tetragonal Cs4RbCa2As3 (space group I4/mmm, tetragonal); AM05; enthalpy of formation: -0.7 eV/atom
Ga2S3 (space group R-3c); DFT (LDA); enthalpy of formation: -0.7 eV/atom; vs measured: Ga2S3 (Cc): formation enthalpy -516.3 kJ/mol, or -1.07 eV/atom (298 K)
2H-ZnSe; DFT (PBEsol) (remark: doubtful: it includes the strain energy of another functional's geometry); enthalpy of formation: -0.7 eV/atom; vs measured: ZnSe (cubic, F-43m): formation enthalpy -168 kJ/mol
orthorhombic TiNbSi4 (space group Amm2, orthorhombic); DFT (PBE) (remark: doubtful: it includes the strain energy of another functional's geometry); enthalpy of formation: -0.5 eV/atom
tetragonal Mg2SiGeAs4 (space group I-4, tetragonal); DFT (PBEsol); enthalpy of formation: -0.3 eV/atom
monoclinic CdPb3Sn2S6 (space group Pm, monoclinic); DFT (PBE); enthalpy of formation: -0.5 eV/atom
CoSbS (space group P213); DFT (PBEsol); enthalpy of formation: -0.5 eV/atom
CuPt-ordered In2SbAs; PBE+D3(BJ) (remark: doubtful: it includes the strain energy of another functional's geometry); enthalpy of formation: -0.1 eV/atom
orthorhombic Ta3Mo2 (space group Fmmm, orthorhombic); MACE-MPA-0 (machine-learned potential); enthalpy of formation: -0.1 eV/atom
α-quartz SiO2 (space group P3121, trigonal); PW91 (remark: doubtful: it includes the strain energy of another functional's geometry); enthalpy of formation: -2.7 eV/atom; vs measured: formation enthalpy -910.86 kJ/mol (low quartz, 298.15 K, fluorine combustion calorimetry)
trigonal WCrN2 (space group P3m1, trigonal); PET-OMat-S (machine-learned potential); enthalpy of formation: -0.4 eV/atom
tetragonal Co2NiRuSi8 (space group P4/mmm, tetragonal); DFT (PBE); enthalpy of formation: -0.4 eV/atom
orthorhombic GdCo2Ni3 (space group Cmmm, orthorhombic); DFT (PBEsol) (remark: not the ground state); enthalpy of formation: -0.2 eV/atom
trigonal MgCd2Te3 (space group P3m1, trigonal); DFT (LDA) (remark: doubtful: it includes the strain energy of another functional's geometry); enthalpy of formation: -0.5 eV/atom
monoclinic WMo2S6 (space group Cm, monoclinic); DFT (LDA) (remark: doubtful: it includes the strain energy of another functional's geometry); enthalpy of formation: -1.1 eV/atom
tetragonal Sc2GaBAl4N8 (space group I-4m2, tetragonal); DFT (PBEsol); enthalpy of formation: -1.2 eV/atom